Calculated properties

| crystal | system | method | remark | result |
|---|---|---|---|---|
| bare Si(111), with adatoms and rest atoms (2×2) | surface Si atom (bonded to 3 Si, and to Cl of the adsorbate; 1.2 Å below the adsorbate-free surface's top heavy atom) beside reacted HfCl4 (split into Cl3Hf (on Si) and Cl (on Si)), coverage 0.65 per nm² | PBEsol ΔSCF on r²SCAN+rVV10 geometries | its lab check passed, but had no case like this; the real surface's full reconstruction is left out; other products may be lower | Si 2p3/2 binding energy (referenced to the vacuum level of the adsorbate-free surface, calibrated to one measured line) 105.05 eV; ΔEB(Si 2p3/2) relative to the substrate line 0.82 eV |
| pristine (001) facet of C54-type TiSi2 | surface Si atom (bonded to Si and 4 Ti, and to Si of the adsorbate; level with the adsorbate-free surface's top heavy atom; one of 2 alike) beside reacted SiH2Cl2 (split into SiH2 (on Si and Ti) and 2 × Cl (on Ti)), areal coverage of 0.64 per square nanometer | PBEsol ΔSCF on r²SCAN+rVV10 geometries | its lab check passed, but had no case like this; the thin slab distorts; the surface is metastable, as it has a lower form; other products may be lower | Si 2p3/2 core-electron binding energy (CEBE) from EF on a scale anchored to one measured line 99.34 eV; ΔEB(Si 2p3/2) relative to the substrate line 0.18 eV |
| CoSi2(111) without adsorbates, its outer trilayer consisting of one Co plane between two Si planes | surface Si atom (bonded to 3 Co and 2 Si, and to N and Sn of the adsorbate; 0.1 Å above the adsorbate-free surface's top heavy atom) beside intact adsorbed Sn(NMe2)4, areal coverage of 0.91 per square nanometer | PBEsol ΔSCF on r²SCAN+rVV10 geometries | its lab check passed, but had no case like this; partly dissociated, with a bond stretched by over 18%; at best metastable, as a reacted form is lower | Si 2p3/2 core-electron binding energy (CEBE) from EF on a scale anchored to one measured line 99.68 eV; ΔEB(Si 2p3/2) relative to the substrate line 0.10 eV |
| AlN(0001) with NH3 adsorbed on a quarter of the first-layer Al atoms and NH2 on all the others | Si atom (in Cl5Si2; bonded to 3 Cl and Si) of reacted Si2Cl6 (split into Cl5H2NSi2 (with NH2 from the slab, with no bond to the surface) and Cl (on Al)), areal coverage of 1.00 per square nanometer | HSE06 ΔSCF on r²SCAN+rVV10 geometries | its lab check passed, but had no case like this; the slab has an unscreened polarization field; the slab's own field lowers the top's lines by roughly 0.55 eV against the substrate's; other products may be lower | Si 2p3/2 binding energy (referenced to the vacuum level of the adsorbate-free surface, calibrated to one measured line) 107.45 eV |
| bare β-Si3N4(0001) | surface Si atom (bonded to 3 N, and to C of the adsorbate; 0.1 Å below the adsorbate-free surface's top heavy atom) beside reacted CH4 (split into CH3 (on Si) and H (on N)), coverage 0.67 per nm² | HSE06 ΔSCF on r²SCAN+rVV10 geometries | its lab check passed, but had no case like this; the surface is metastable, as it has a lower form; other products may be lower | Si 2p3/2 binding energy (referenced to the vacuum level of the adsorbate-free surface, calibrated to one measured line) 105.93 eV; ΔEB(Si 2p3/2) relative to the substrate line -0.89 eV |
| clean NiSi(010) (Pnma setting, b the shortest axis) | surface Si atom (bonded to 4 Ni and Si, and to Cl of the adsorbate; 0.1 Å above the adsorbate-free surface's top heavy atom; one of 3 alike) beside reacted MoCl5 (split into Cl4Mo (on Ni and Si) and Cl (on Si)), areal coverage of 0.89 per square nanometer | r²SCAN ΔSCF on r²SCAN+rVV10 geometries | its lab check passed, but had no case like this; the thin slab distorts; the surface is metastable, as it has a lower form; other products may be lower | Si 2p3/2 core-electron binding energy (CEBE) from EF on a scale anchored to one measured line 99.82 eV; ΔEB(Si 2p3/2) relative to the substrate line 0.25 eV; initial-state component of the Si 2p3/2 binding energy shift with respect to the substrate line 0.26 eV; screening component of the substrate-referenced silicon 2p3/2 binding-energy shift -0.01 eV |
| amorphous SiO2 surface at a coverage of 4.1 OH per nm² | Si atom (in C2H6ClSi; bonded to 2 C and Cl, and to O of the surface) of the adsorbed product of the step O-H* + SiMe3Cl → O-SiMe2Cl* + CH4, areal coverage of 0.69 per square nanometer | PBEsol ΔSCF on r²SCAN+rVV10 geometries | its lab check passed, but had no case like this; one small patch, and a learned potential made the glass; the surface is metastable, as it has a lower form; the product may have lower forms | Si 2p3/2 binding energy (referenced to the vacuum level of the adsorbate-free surface, calibrated to one measured line) 107.70 eV; ΔEB(Si 2p3/2) relative to the substrate line -0.89 eV |
| amorphous Al2O3 with 7.2 OH per nm² | Si atom (bonded to O and 3 C) of intact adsorbed SiMe3(OH), coverage 0.90 per nm² | HSE06 ΔSCF on r²SCAN+rVV10 geometries | its lab check passed, but had no case like this; one small patch, and a learned potential made the glass; the surface is metastable, as it has a lower form | Si 2p3/2 binding energy (referenced to the vacuum level of the adsorbate-free surface, calibrated to one measured line) 107.15 eV |
| surface-hydroxylated m-HfO2(-111) (2.3 OH_t and 2.3 OH_br per nm²) | Si atom (bonded to 4 O, and to 2 O of the surface) of intact adsorbed Si(OEt)4, areal coverage of 0.76 per square nanometer | HSE06 ΔSCF on r²SCAN+rVV10 geometries | its lab check passed, but had no case like this | Si 2p3/2 binding energy (referenced to the vacuum level of the adsorbate-free surface, calibrated to one measured line) 107.48 eV |
| H-terminated Si0.5Ge0.5(100)-(2×1) (one H per dimer atom) | surface Si atom (bonded to Si and 2 Ge, and to Hf of the adsorbate; 0.1 Å above the adsorbate-free surface's top heavy atom) beside the adsorbed product of the step Si-H* + Hf(NMe2)4 → Si-Hf(NMe2)3* + HNMe2, areal coverage of 0.82 per square nanometer | HSE06 ΔSCF on r²SCAN+rVV10 geometries | its lab check passed, but had no case like this; one random arrangement of the alloy; the product may have lower forms | Si 2p3/2 binding energy (referenced to the vacuum level of the adsorbate-free surface, calibrated to one measured line) 103.62 eV; ΔEB(Si 2p3/2) relative to the substrate line -0.38 eV |
| gaseous disilazane | Si atom (bonded to 3 H and N; one of 2 alike), single molecule in vacuum | HSE06 ΔSCF on r²SCAN+rVV10 geometries | - | Si 2p3/2 BE (vs. E_vac, one-point calibration to experiment) 107.09 eV; Si 2p3/2 core-level shift with respect to Si bound to 4 H atoms in gaseous SiH4 -0.01 eV |
| (2×2) phase of fcc-site O on Ir(111) at 1/4 ML coverage | Si atom (bonded to 3 N and H) of intact adsorbed SiH(NMe2)3, areal coverage of 0.98 per square nanometer | PBEsol ΔSCF on r²SCAN+rVV10 geometries | its lab check passed, but had no case like this; at best metastable, as a reacted form is lower | Si 2p3/2 core-electron binding energy (CEBE) from EF on a scale anchored to one measured line 100.88 eV |
| gaseous (hexafluoroacetylacetonato)(vinyltrimethylsilane)copper (Cu(hfac)(vtms)) | Si atom (bonded to 4 C), single molecule in vacuum | RPBE ΔSCF on r²SCAN+rVV10 geometries | its lab check passed, but lacked some of these elements | Si 2p3/2 BE (vs. E_vac, one-point calibration to experiment) 105.89 eV; Si 2p3/2 core-level shift with respect to Si bound to 4 H atoms in gaseous SiH4 -1.21 eV |